Relaxed structures from a DFT study of atomic H adsorbed on Si-terminated tetragonal WSi2(112) precovered with 7.2 Si per nm²

They can include metastable forms and reference structures, such as a clean host or a free molecule. Learned potentials proposed many of the starting structures, and made any amorphous part.

A slab (Si69W24), relaxed in rev-vdW-DF2 with the first 48 atoms held:
93
Lattice="12.8777 0 0 -3.2607 9.6582 0 0 0 25" pbc="T T F"
Si 3.079 3.092 6
Si 9.518 3.092 6
Si -0.154 6.311 6
Si 6.285 6.311 6
Si 3.051 9.531 6
Si 9.49 9.531 6
Si 5.51 2.3 6.67
Si 11.949 2.3 6.67
Si 2.276 5.519 6.67
Si 8.715 5.519 6.67
Si -0.957 8.739 6.67
Si 5.482 8.739 6.67
W 1.479 1.485 7.322
W 7.918 1.485 7.322
W 4.685 4.705 7.322
W 11.124 4.705 7.322
W 1.451 7.924 7.322
W 7.89 7.924 7.322
Si 3.887 0.671 7.973
Si 10.326 0.671 7.973
Si 0.654 3.89 7.973
Si 7.093 3.89 7.973
Si 3.86 7.109 7.973
Si 10.299 7.109 7.973
Si 3.085 3.098 8.643
Si 9.524 3.098 8.643
Si -0.148 6.317 8.643
Si 6.29 6.317 8.643
Si 3.057 9.537 8.643
Si 9.496 9.537 8.643
W 5.493 2.283 9.294
W 11.932 2.283 9.294
W 2.26 5.503 9.294
W 8.699 5.503 9.294
W -0.973 8.722 9.294
W 5.465 8.722 9.294
Si 1.462 1.468 9.946
Si 7.901 1.468 9.946
Si 4.668 4.688 9.946
Si 11.107 4.688 9.946
Si 1.435 7.907 9.946
Si 7.874 7.907 9.946
Si 3.893 0.676 10.616
Si 10.332 0.676 10.616
Si 0.66 3.896 10.616
Si 7.099 3.896 10.616
Si 3.866 7.115 10.616
Si 10.304 7.115 10.616
W 3.076 3.075 11.293
W 9.526 3.073 11.302
W -0.155 6.304 11.278
W 6.268 6.323 11.297
W 3.05 9.535 11.327
W 9.473 9.531 11.297
Si 11.935 2.272 11.943
Si 8.701 5.52 11.943
Si -0.963 8.712 11.897
Si 5.487 2.305 12.007
Si 2.255 5.477 11.985
Si 5.454 8.727 11.971
Si 11.127 4.715 12.517
Si 1.449 1.45 12.611
Si 7.894 1.528 12.588
Si 4.677 4.656 12.614
Si 1.431 7.903 12.562
Si 7.885 7.938 12.641
W 3.908 0.643 13.178
W 0.623 3.889 13.195
W 7.133 3.97 13.171
W 10.326 7.125 13.176
W 10.326 0.733 13.319
W 3.87 7.131 13.279
Si 3.011 2.984 13.938
Si 9.566 3.187 13.873
Si -0.175 6.313 13.869
Si 6.328 6.29 13.851
Si 3.138 9.534 13.893
Si 9.401 9.489 13.895
Si -1.217 8.992 14.443
Si 8.638 5.819 14.625
Si 5.711 8.456 14.606
Si 12.039 2.251 14.662
Si 3.955 5.077 14.983
Si 1.73 7.412 14.998
Si 8.19 1.391 15.104
Si -1.534 4.58 15.066
Si 5.054 1.523 15.177
Si 5.865 3.729 15.402
Si 1.629 5.033 15.457
Si 1.232 2.707 15.69
Si 8.165 3.81 15.918
Si 0.537 9.299 15.952
Si 9.927 0.182 16.14

A slab (Si69W24), relaxed in rev-vdW-DF2 with the first 48 atoms held:
93
Lattice="12.8777 0 0 -3.2607 9.6582 0 0 0 25" pbc="T T F"
Si 3.079 3.092 6
Si 9.518 3.092 6
Si -0.154 6.311 6
Si 6.285 6.311 6
Si 3.051 9.531 6
Si 9.49 9.531 6
Si 5.51 2.3 6.67
Si 11.949 2.3 6.67
Si 2.276 5.519 6.67
Si 8.715 5.519 6.67
Si -0.957 8.739 6.67
Si 5.482 8.739 6.67
W 1.479 1.485 7.322
W 7.918 1.485 7.322
W 4.685 4.705 7.322
W 11.124 4.705 7.322
W 1.451 7.924 7.322
W 7.89 7.924 7.322
Si 3.887 0.671 7.973
Si 10.326 0.671 7.973
Si 0.654 3.89 7.973
Si 7.093 3.89 7.973
Si 3.86 7.109 7.973
Si 10.299 7.109 7.973
Si 3.085 3.098 8.643
Si 9.524 3.098 8.643
Si -0.148 6.317 8.643
Si 6.29 6.317 8.643
Si 3.057 9.537 8.643
Si 9.496 9.537 8.643
W 5.493 2.283 9.294
W 11.932 2.283 9.294
W 2.26 5.503 9.294
W 8.699 5.503 9.294
W -0.973 8.722 9.294
W 5.465 8.722 9.294
Si 1.462 1.468 9.946
Si 7.901 1.468 9.946
Si 4.668 4.688 9.946
Si 11.107 4.688 9.946
Si 1.435 7.907 9.946
Si 7.874 7.907 9.946
Si 3.893 0.676 10.616
Si 10.332 0.676 10.616
Si 0.66 3.896 10.616
Si 7.099 3.896 10.616
Si 3.866 7.115 10.616
Si 10.304 7.115 10.616
W 3.063 3.085 11.302
W 9.506 3.097 11.299
W -0.158 6.302 11.285
W 6.271 6.306 11.294
W 3.04 9.525 11.322
W 9.493 9.518 11.334
Si 5.483 2.292 11.925
Si 11.918 2.285 11.929
Si 2.26 5.499 11.975
Si 8.7 5.499 11.97
Si -0.962 8.71 11.958
Si 5.455 8.709 11.98
Si 1.483 1.472 12.513
Si 7.91 1.493 12.555
Si 4.666 4.672 12.561
Si 11.102 4.677 12.558
Si 1.43 7.917 12.563
Si 7.881 7.918 12.584
W 10.318 0.73 13.198
W 0.648 3.859 13.239
W 7.073 3.912 13.195
W 10.368 7.12 13.246
W 3.911 0.721 13.27
W 3.895 7.111 13.292
Si -0.131 6.258 13.817
Si 6.282 6.279 13.807
Si 3.079 3.126 13.877
Si 9.42 3.111 13.929
Si 3.089 9.468 13.89
Si 9.482 9.489 13.927
Si 11.974 2.213 14.546
Si 5.718 2.132 14.551
Si -0.932 8.641 14.637
Si 5.694 8.633 14.785
Si 4.081 5.071 15.009
Si 10.422 5.179 14.983
Si 1.724 7.416 15.012
Si 1.588 1.478 15.063
Si 7.918 7.703 15.131
Si 8.268 1.2 15.204
Si 8.021 5.185 15.291
Si 1.668 5.04 15.386
Si 6.042 3.962 15.94
Si -0.491 4.057 15.912
Si 0.764 9.449 16.006

A slab (HSi69W24), relaxed in rev-vdW-DF2 with the first 48 atoms held:
94
Lattice="12.8777 0 0 -3.2607 9.6582 0 0 0 25" pbc="T T F"
Si 3.079 3.092 6
Si 9.518 3.092 6
Si -0.154 6.311 6
Si 6.285 6.311 6
Si 3.051 9.531 6
Si 9.49 9.531 6
Si 5.51 2.3 6.67
Si 11.949 2.3 6.67
Si 2.276 5.519 6.67
Si 8.715 5.519 6.67
Si -0.957 8.739 6.67
Si 5.482 8.739 6.67
W 1.479 1.485 7.322
W 7.918 1.485 7.322
W 4.685 4.705 7.322
W 11.124 4.705 7.322
W 1.451 7.924 7.322
W 7.89 7.924 7.322
Si 3.887 0.671 7.973
Si 10.326 0.671 7.973
Si 0.654 3.89 7.973
Si 7.093 3.89 7.973
Si 3.86 7.109 7.973
Si 10.299 7.109 7.973
Si 3.085 3.098 8.643
Si 9.524 3.098 8.643
Si -0.148 6.317 8.643
Si 6.29 6.317 8.643
Si 3.057 9.537 8.643
Si 9.496 9.537 8.643
W 5.493 2.283 9.294
W 11.932 2.283 9.294
W 2.26 5.503 9.294
W 8.699 5.503 9.294
W -0.973 8.722 9.294
W 5.465 8.722 9.294
Si 1.462 1.468 9.946
Si 7.901 1.468 9.946
Si 4.668 4.688 9.946
Si 11.107 4.688 9.946
Si 1.435 7.907 9.946
Si 7.874 7.907 9.946
Si 3.893 0.676 10.616
Si 10.332 0.676 10.616
Si 0.66 3.896 10.616
Si 7.099 3.896 10.616
Si 3.866 7.115 10.616
Si 10.304 7.115 10.616
W 3.051 3.094 11.304
W 9.51 3.097 11.298
W -0.157 6.291 11.257
W 6.293 6.309 11.284
W 3.049 9.52 11.312
W 9.487 9.522 11.319
Si 5.497 2.293 11.935
Si 11.932 2.285 11.924
Si -0.957 8.701 11.937
Si 2.252 5.513 11.98
Si 8.716 5.514 11.991
Si 5.464 8.716 11.974
Si 7.909 1.472 12.543
Si 1.472 1.462 12.553
Si 4.657 4.697 12.554
Si 11.121 4.684 12.561
Si 7.896 7.919 12.604
Si 1.468 7.874 12.684
W 3.905 0.749 13.198
W 10.33 0.743 13.189
W 0.633 3.878 13.248
W 7.083 3.904 13.186
W 3.945 7.087 13.202
W 10.393 7.109 13.251
Si -0.115 6.27 13.78
Si 6.282 6.257 13.831
Si 3.052 3.126 13.895
Si 9.453 3.128 13.902
Si 2.964 9.508 13.945
Si 9.568 9.467 13.938
Si 11.994 2.161 14.49
Si 5.646 2.24 14.572
Si -0.289 8.489 14.683
Si 5.709 8.609 14.786
Si 10.487 5.128 15
Si 3.858 5.224 15.012
Si 1.815 1.227 15.058
Si 8.078 1.35 15.096
Si 7.946 7.653 15.137
Si 8.072 5.181 15.306
Si 1.46 5.119 15.429
Si 3.408 8.018 15.656
Si 5.942 4.173 15.826
Si -0.514 3.886 16.005
Si 1.141 7.332 16.244
H 0.815 7.374 17.714

A slab (HSi69W24), relaxed in rev-vdW-DF2 with the first 48 atoms held:
94
Lattice="12.8777 0 0 -3.2607 9.6582 0 0 0 25" pbc="T T F"
Si 3.079 3.092 6
Si 9.518 3.092 6
Si -0.154 6.311 6
Si 6.285 6.311 6
Si 3.051 9.531 6
Si 9.49 9.531 6
Si 5.51 2.3 6.67
Si 11.949 2.3 6.67
Si 2.276 5.519 6.67
Si 8.715 5.519 6.67
Si -0.957 8.739 6.67
Si 5.482 8.739 6.67
W 1.479 1.485 7.322
W 7.918 1.485 7.322
W 4.685 4.705 7.322
W 11.124 4.705 7.322
W 1.451 7.924 7.322
W 7.89 7.924 7.322
Si 3.887 0.671 7.973
Si 10.326 0.671 7.973
Si 0.654 3.89 7.973
Si 7.093 3.89 7.973
Si 3.86 7.109 7.973
Si 10.299 7.109 7.973
Si 3.085 3.098 8.643
Si 9.524 3.098 8.643
Si -0.148 6.317 8.643
Si 6.29 6.317 8.643
Si 3.057 9.537 8.643
Si 9.496 9.537 8.643
W 5.493 2.283 9.294
W 11.932 2.283 9.294
W 2.26 5.503 9.294
W 8.699 5.503 9.294
W -0.973 8.722 9.294
W 5.465 8.722 9.294
Si 1.462 1.468 9.946
Si 7.901 1.468 9.946
Si 4.668 4.688 9.946
Si 11.107 4.688 9.946
Si 1.435 7.907 9.946
Si 7.874 7.907 9.946
Si 3.893 0.676 10.616
Si 10.332 0.676 10.616
Si 0.66 3.896 10.616
Si 7.099 3.896 10.616
Si 3.866 7.115 10.616
Si 10.304 7.115 10.616
W 3.069 3.077 11.308
W 9.502 3.092 11.295
W -0.162 6.303 11.286
W 6.288 6.31 11.282
W 3.05 9.517 11.319
W 9.487 9.541 11.308
Si 5.471 2.248 11.925
Si 2.294 5.51 11.938
Si 11.958 2.322 11.956
Si 8.675 5.492 11.977
Si -0.99 8.699 11.988
Si 5.467 8.732 11.979
Si 7.903 1.466 12.54
Si 1.49 1.498 12.575
Si 4.652 4.662 12.596
Si 11.107 4.694 12.557
Si 1.477 7.904 12.56
Si 7.856 7.93 12.554
W 10.359 0.767 13.2
W 7.057 3.847 13.232
W 0.68 3.991 13.235
W 3.934 7.079 13.192
W 3.897 0.613 13.262
W 10.261 7.128 13.268
Si 9.509 3.146 13.843
Si -0.23 6.342 13.817
Si 6.26 6.254 13.831
Si 9.465 9.481 13.831
Si 2.991 3.067 13.974
Si 3.067 9.511 13.975
Si 5.302 2.428 14.513
Si 2.208 5.65 14.629
Si 12.148 2.067 14.663
Si 6.199 8.736 14.847
Si -1.098 8.598 14.894
Si 7.953 1.6 14.997
Si 10.38 5.133 15
Si 8.143 7.392 15.107
Si 1.17 7.958 15.122
Si 1.662 1.231 15.181
Si 8.033 5.028 15.357
Si -0.448 4.143 15.574
Si 4.271 5.966 15.592
Si 4.083 8.322 15.878
Si 5.931 4.133 15.976
H 0.272 4.352 16.873

A slab (HSi69W24), relaxed in rev-vdW-DF2 with the first 48 atoms held:
94
Lattice="12.8777 0 0 -3.2607 9.6582 0 0 0 25" pbc="T T F"
Si 3.079 3.092 6
Si 9.518 3.092 6
Si -0.154 6.311 6
Si 6.285 6.311 6
Si 3.051 9.531 6
Si 9.49 9.531 6
Si 5.51 2.3 6.67
Si 11.949 2.3 6.67
Si 2.276 5.519 6.67
Si 8.715 5.519 6.67
Si -0.957 8.739 6.67
Si 5.482 8.739 6.67
W 1.479 1.485 7.322
W 7.918 1.485 7.322
W 4.685 4.705 7.322
W 11.124 4.705 7.322
W 1.451 7.924 7.322
W 7.89 7.924 7.322
Si 3.887 0.671 7.973
Si 10.326 0.671 7.973
Si 0.654 3.89 7.973
Si 7.093 3.89 7.973
Si 3.86 7.109 7.973
Si 10.299 7.109 7.973
Si 3.085 3.098 8.643
Si 9.524 3.098 8.643
Si -0.148 6.317 8.643
Si 6.29 6.317 8.643
Si 3.057 9.537 8.643
Si 9.496 9.537 8.643
W 5.493 2.283 9.294
W 11.932 2.283 9.294
W 2.26 5.503 9.294
W 8.699 5.503 9.294
W -0.973 8.722 9.294
W 5.465 8.722 9.294
Si 1.462 1.468 9.946
Si 7.901 1.468 9.946
Si 4.668 4.688 9.946
Si 11.107 4.688 9.946
Si 1.435 7.907 9.946
Si 7.874 7.907 9.946
Si 3.893 0.676 10.616
Si 10.332 0.676 10.616
Si 0.66 3.896 10.616
Si 7.099 3.896 10.616
Si 3.866 7.115 10.616
Si 10.304 7.115 10.616
W 3.077 3.074 11.314
W 9.508 3.091 11.282
W -0.16 6.306 11.274
W 6.289 6.306 11.278
W 3.034 9.535 11.296
W 9.485 9.524 11.303
Si 5.47 2.268 11.959
Si 11.954 2.308 11.957
Si 2.264 5.513 12.032
Si 8.687 5.487 11.987
Si -0.975 8.692 11.992
Si 5.483 8.746 11.965
Si 7.909 1.488 12.521
Si 11.123 4.692 12.54
Si 1.471 1.472 12.576
Si 4.642 4.693 12.625
Si 1.487 7.878 12.578
Si 7.877 7.911 12.564
W 10.344 0.765 13.188
W 0.647 3.906 13.194
W 7.067 3.865 13.221
W 3.972 7.14 13.155
W 10.319 7.108 13.228
W 3.894 0.634 13.288
Si -0.107 6.27 13.85
Si 6.283 6.278 13.831
Si 3.084 3.042 13.883
Si 9.496 3.144 13.869
Si 3.063 9.517 13.901
Si 9.442 9.457 13.86
Si 5.47 2.293 14.638
Si 12.148 2.143 14.681
Si 5.879 8.696 14.752
Si -1.2 8.595 14.888
Si 7.943 1.564 15.03
Si 10.333 5.189 14.953
Si 8.027 7.571 15.115
Si 1.121 8.123 15.064
Si 1.53 1.185 15.162
Si 3.796 5.822 15.28
Si 7.947 5.128 15.424
Si 1.911 4.426 15.573
Si -0.451 4.235 15.688
Si 5.741 4.334 15.736
Si 3.706 8.146 15.837
H 2.385 3.368 16.546

A slab (HSi69W24), relaxed in rev-vdW-DF2 with the first 48 atoms held:
94
Lattice="12.8777 0 0 -3.2607 9.6582 0 0 0 25" pbc="T T F"
Si 3.079 3.092 6
Si 9.518 3.092 6
Si -0.154 6.311 6
Si 6.285 6.311 6
Si 3.051 9.531 6
Si 9.49 9.531 6
Si 5.51 2.3 6.67
Si 11.949 2.3 6.67
Si 2.276 5.519 6.67
Si 8.715 5.519 6.67
Si -0.957 8.739 6.67
Si 5.482 8.739 6.67
W 1.479 1.485 7.322
W 7.918 1.485 7.322
W 4.685 4.705 7.322
W 11.124 4.705 7.322
W 1.451 7.924 7.322
W 7.89 7.924 7.322
Si 3.887 0.671 7.973
Si 10.326 0.671 7.973
Si 0.654 3.89 7.973
Si 7.093 3.89 7.973
Si 3.86 7.109 7.973
Si 10.299 7.109 7.973
Si 3.085 3.098 8.643
Si 9.524 3.098 8.643
Si -0.148 6.317 8.643
Si 6.29 6.317 8.643
Si 3.057 9.537 8.643
Si 9.496 9.537 8.643
W 5.493 2.283 9.294
W 11.932 2.283 9.294
W 2.26 5.503 9.294
W 8.699 5.503 9.294
W -0.973 8.722 9.294
W 5.465 8.722 9.294
Si 1.462 1.468 9.946
Si 7.901 1.468 9.946
Si 4.668 4.688 9.946
Si 11.107 4.688 9.946
Si 1.435 7.907 9.946
Si 7.874 7.907 9.946
Si 3.893 0.676 10.616
Si 10.332 0.676 10.616
Si 0.66 3.896 10.616
Si 7.099 3.896 10.616
Si 3.866 7.115 10.616
Si 10.304 7.115 10.616
W 3.073 3.093 11.348
W 9.5 3.088 11.27
W -0.161 6.304 11.291
W 6.292 6.302 11.296
W 3.044 9.52 11.303
W 9.474 9.529 11.321
Si 5.472 2.253 11.932
Si 11.933 2.299 11.921
Si 2.288 5.518 12.008
Si 8.683 5.495 11.968
Si -0.986 8.697 11.98
Si 5.467 8.737 11.975
Si 7.894 1.482 12.479
Si 11.11 4.693 12.529
Si 1.47 1.485 12.562
Si 1.496 7.896 12.604
Si 7.863 7.9 12.574
Si 4.656 4.697 12.651
W 3.875 0.641 13.232
W 10.337 0.768 13.231
W 7.1 3.849 13.218
W 0.621 3.937 13.165
W 3.989 7.131 13.223
W 10.299 7.118 13.251
Si 9.536 3.169 13.806
Si 6.284 6.204 13.836
Si -0.161 6.349 13.825
Si 9.4 9.427 13.886
Si 2.96 3.093 14.011
Si 3.012 9.587 13.961
Si 5.238 2.543 14.487
Si -0.631 2.124 14.563
Si 5.931 8.601 14.775
Si -1.117 8.681 14.808
Si 8.199 1.328 14.868
Si 10.484 5.13 14.938
Si 1.118 8.112 15.124
Si 1.659 1.26 15.214
Si 1.575 5.081 15.163
Si 8.044 7.498 15.18
Si 8.104 5.058 15.297
Si 3.691 6.029 15.467
Si -0.45 4.03 15.869
Si 3.729 8.349 15.904
Si 6.951 3.026 16.029
H 4.65 5.215 16.296

A slab (HSi69W24), relaxed in rev-vdW-DF2 with the first 48 atoms held:
94
Lattice="12.8777 0 0 -3.2607 9.6582 0 0 0 25" pbc="T T F"
Si 3.079 3.092 6
Si 9.518 3.092 6
Si -0.154 6.311 6
Si 6.285 6.311 6
Si 3.051 9.531 6
Si 9.49 9.531 6
Si 5.51 2.3 6.67
Si 11.949 2.3 6.67
Si 2.276 5.519 6.67
Si 8.715 5.519 6.67
Si -0.957 8.739 6.67
Si 5.482 8.739 6.67
W 1.479 1.485 7.322
W 7.918 1.485 7.322
W 4.685 4.705 7.322
W 11.124 4.705 7.322
W 1.451 7.924 7.322
W 7.89 7.924 7.322
Si 3.887 0.671 7.973
Si 10.326 0.671 7.973
Si 0.654 3.89 7.973
Si 7.093 3.89 7.973
Si 3.86 7.109 7.973
Si 10.299 7.109 7.973
Si 3.085 3.098 8.643
Si 9.524 3.098 8.643
Si -0.148 6.317 8.643
Si 6.29 6.317 8.643
Si 3.057 9.537 8.643
Si 9.496 9.537 8.643
W 5.493 2.283 9.294
W 11.932 2.283 9.294
W 2.26 5.503 9.294
W 8.699 5.503 9.294
W -0.973 8.722 9.294
W 5.465 8.722 9.294
Si 1.462 1.468 9.946
Si 7.901 1.468 9.946
Si 4.668 4.688 9.946
Si 11.107 4.688 9.946
Si 1.435 7.907 9.946
Si 7.874 7.907 9.946
Si 3.893 0.676 10.616
Si 10.332 0.676 10.616
Si 0.66 3.896 10.616
Si 7.099 3.896 10.616
Si 3.866 7.115 10.616
Si 10.304 7.115 10.616
W 3.067 3.08 11.31
W 9.508 3.101 11.324
W -0.158 6.301 11.297
W 6.293 6.309 11.28
W 3.028 9.53 11.323
W 9.494 9.516 11.298
Si 5.458 2.266 11.949
Si 11.954 2.278 11.895
Si 2.278 5.52 11.982
Si 8.682 5.5 11.994
Si -0.972 8.693 12.009
Si 5.471 8.738 11.966
Si 7.886 1.483 12.533
Si 1.467 1.475 12.553
Si 4.657 4.703 12.6
Si 11.129 4.699 12.558
Si 1.48 7.87 12.622
Si 7.881 7.939 12.566
W 10.337 0.773 13.174
W 0.645 3.887 13.176
W 7.042 3.874 13.212
W 3.977 7.122 13.171
W 3.886 0.663 13.318
W 10.3 7.127 13.276
Si -0.138 6.257 13.837
Si 6.305 6.292 13.813
Si 3.097 3.125 13.88
Si 9.433 3.172 13.909
Si 9.469 9.553 13.882
Si 3.038 9.47 13.957
Si 11.838 2.42 14.454
Si 5.54 2.256 14.6
Si 6.008 8.714 14.783
Si 1.775 1.087 15.007
Si 7.987 1.531 15.047
Si 10.247 5.224 15.003
Si -1.106 8.455 15.018
Si 1.809 4.928 15.128
Si 8.084 7.528 15.12
Si 1.193 7.906 15.147
Si 3.975 5.859 15.342
Si 7.907 5.113 15.401
Si 5.77 4.228 15.81
Si 3.866 8.225 15.865
Si 0.638 2.97 16.012
H -1.648 4.985 16.126

A slab (Si69W24), relaxed in rev-vdW-DF2 with the first 48 atoms held:
93
Lattice="12.8777 0 0 -3.2607 9.6582 0 0 0 25" pbc="T T F"
Si 3.079 3.092 6
Si 9.518 3.092 6
Si -0.154 6.311 6
Si 6.285 6.311 6
Si 3.051 9.531 6
Si 9.49 9.531 6
Si 5.51 2.3 6.67
Si 11.949 2.3 6.67
Si 2.276 5.519 6.67
Si 8.715 5.519 6.67
Si -0.957 8.739 6.67
Si 5.482 8.739 6.67
W 1.479 1.485 7.322
W 7.918 1.485 7.322
W 4.685 4.705 7.322
W 11.124 4.705 7.322
W 1.451 7.924 7.322
W 7.89 7.924 7.322
Si 3.887 0.671 7.973
Si 10.326 0.671 7.973
Si 0.654 3.89 7.973
Si 7.093 3.89 7.973
Si 3.86 7.109 7.973
Si 10.299 7.109 7.973
Si 3.085 3.098 8.643
Si 9.524 3.098 8.643
Si -0.148 6.317 8.643
Si 6.29 6.317 8.643
Si 3.057 9.537 8.643
Si 9.496 9.537 8.643
W 5.493 2.283 9.294
W 11.932 2.283 9.294
W 2.26 5.503 9.294
W 8.699 5.503 9.294
W -0.973 8.722 9.294
W 5.465 8.722 9.294
Si 1.462 1.468 9.946
Si 7.901 1.468 9.946
Si 4.668 4.688 9.946
Si 11.107 4.688 9.946
Si 1.435 7.907 9.946
Si 7.874 7.907 9.946
Si 3.893 0.676 10.616
Si 10.332 0.676 10.616
Si 0.66 3.896 10.616
Si 7.099 3.896 10.616
Si 3.866 7.115 10.616
Si 10.304 7.115 10.616
W 3.072 3.083 11.311
W 9.499 3.092 11.285
W -0.165 6.303 11.281
W 6.294 6.311 11.281
W 3.044 9.526 11.312
W 9.489 9.53 11.308
Si 5.475 2.268 11.937
Si 11.944 2.304 11.924
Si 2.285 5.511 11.982
Si 8.687 5.498 11.982
Si -0.976 8.698 11.989
Si 5.462 8.729 11.992
Si 7.9 1.469 12.541
Si 11.101 4.684 12.54
Si 1.487 1.487 12.57
Si 4.643 4.68 12.623
Si 1.478 7.902 12.59
Si 7.874 7.933 12.566
W 3.893 0.653 13.228
W 10.354 0.766 13.201
W 0.645 3.927 13.174
W 7.079 3.865 13.218
W 3.946 7.105 13.178
W 10.303 7.13 13.277
Si -0.187 6.282 13.8
Si 6.288 6.27 13.826
Si 9.511 3.147 13.853
Si 9.497 9.502 13.869
Si 3.009 3.081 13.978
Si 3.055 9.504 13.994
Si 5.389 2.373 14.544
Si 12.139 2.176 14.552
Si -0.925 8.601 14.818
Si 6.184 8.727 14.876
Si 7.964 1.597 15.012
Si 10.518 5.084 14.992
Si 1.747 5.198 15.106
Si 8.168 7.411 15.102
Si 1.288 7.786 15.132
Si 1.777 1.207 15.173
Si 8.097 5.041 15.363
Si 4.049 5.848 15.373
Si 4.013 8.236 15.849
Si -0.306 4.045 15.876
Si 5.898 4.234 15.852
